First-principles data

DFT (r2SCAN) gives the (101) surface of ScNiGe (space group Pnma) (remark: on (101), nearest to Ni) a r²SCAN co-adsorption energy of adjacent CH₄ fragments of -0.94 eV.
DFT (r2SCAN) predicts that a WNb₄Sb₄O₁₉(001) slab (space group Cc) (remark: may be polar) has a surface energy γ of 0.83 J/m².
DFT (r2SCAN) predicts that Sc6Cu3Ga (space group P4/nmm) (remark: the magnetic order is undecided) has a highest magnetic moment on any atom of 0.64 Bohr magnetons, a saturation magnetization of 0.09 T, an abs(P(EF)) of 8 % and an energy gain of the FM state over the most stable alternative spin configuration of -4 meV per magnetic atom.
DFT (LDA) gives Ga₃CoMo₂ (space group P4₁32) a shear modulus of 105 GPa and a Young modulus of 272 GPa.
vdW-DF-cx predicts that molybdenite (molybdenum disulfide) (space group P6₃/mmc) has a ΔEf of -0.97 eV per atom. As measured, it has a formation enthalpy of -64.96 kcal/mol.
r2SCAN+U gives Ni₇CdAg₂₃BaF₄₈ (space group P1̄) a shear modulus of 14 GPa and a Young modulus of 39 GPa.
r2SCAN, against HSE06's band edges gives interstitial F in TiGeSiO₆ (space group P321) a donor ionization energy ΔED from the conduction band edge of 1.37 eV, an energy of the defect's acceptor level (E_VBM = 0) of 2.77 eV and an energy separation between the deepest defect level and the nearest band edge of 1.37 eV.
DFT (r2SCAN) gives TcMo₃W₂₄GeAs (space group P4mm) an energy relative to the most stable decomposition products of 37 meV atom⁻¹ and a density of states at the Fermi energy of 0.41 per eV per atom.
DFT (r2SCAN) gives VZr₆GdO₁₆ (space group P1) a computed direct band gap of 2.72 eV.
DFT (r2SCAN) gives a Zn₄Ca₇Ge₆(010) slab (space group Cmmm) a surface energy γ of 0.55 J/m².
hybrid DFT (HSE06) predicts that TaHfMg₃La₃O₁₂ (space group Ia3̄) has a computed band-gap energy of 5.98 eV.
DFT (r2SCAN) predicts that La₃O₇ (space group Cm) has a ΔEf of -2.73 eV per atom.
r2SCANh gives Al₈CuBi₂₂YO₄₈ (space group Pm) a computed band-gap energy of 1.69 eV.
a fit to the RPA's screening (on r2SCAN's bands) gives ThAl₂SrO₆ (space group P4/mmm) an inverse range of the dielectric screening of 1.51 Å⁻¹.
DFT (r2SCAN) gives WTaCN (space group Pmm2) a density of 15.30 g/cm3, an energy relative to the most stable decomposition products of 38 meV atom⁻¹, a cohesive energy of 7.81 eV per atom and a density of states at the Fermi energy of 0.08 per eV per atom.
DFT (r2SCAN) gives Al₂Mg₆O₉ (space group P3̄1m) a shear modulus of 132 GPa and a Young modulus of 314 GPa.
r2SCAN+rVV10 gives LiB (space group P63/mmc) a density of 1.37 g/cm3, an energy relative to the most stable decomposition products of 21 meV atom⁻¹, a cohesive energy of 4.16 eV per atom and a density of states at the Fermi energy of 0.17 per eV per atom.
DFT (r2SCAN) gives an Al₃Fe₅MnW₂Ti(114) slab (space group I4̄m2) (spin-restricted) a surface energy γ of 3.48 J/m².
derived from a search for surface states (r2SCAN) predicts that Be₃Zn₂Ge₂Si₃N₁₀ (space group Pmc2₁) has a bulk bandgap retention at the surface with a semilocal functional of 95 %.
DFT (r2SCAN) gives AlRuFeTa (space group F4̄3m) a shear modulus of 148 GPa and a Young modulus of 371 GPa.
DFT (r2SCAN) gives CrVTi₂BC₃ (space group Cmcm) a bulk modulus B0 of 265 GPa.
r2SCAN+rVV10 gives In₂MgSiP₄ (space group I4̄2m) a net spin moment of 0.00 μB/atom.
DFT (r2SCAN) predicts that an AlZnCu₂Pt₄(113) slab (space group P4/mmm) has an E_vac − EF of 4.93 eV.
DFT (r2SCAN) predicts that Nb₆SbTe (space group Pm3̄) has a computed band-gap energy of 0.00 eV.